DFT results

LaAlGeO5 (space group C2/c, no. 15) by DFT (PBEsol) => calculated bandgap energy 3.63 eV
strontium gold tin sulfide (SrAu2SnS4) (space group I222, no. 23) by r²SCAN0 => calculated bandgap energy 2.85 eV
cesium tin bismuth bromide (CsSnBiBr6) (space group P-31c, no. 163) by r²SCAN50 => calculated bandgap energy 5.52 eV
intermetallic Sr3Pd2Sn3 (space group C2/m, no. 12), (0 1 0) surface, 4.7 Å film by HSE12s => calculated bandgap energy 0.00 eV